Al2 Ti1 W1 [#156] was studied in DFT-PBEsol, where its density of states within about 0.4 eV of the Fermi energy equals 0.861 states/eV per atom.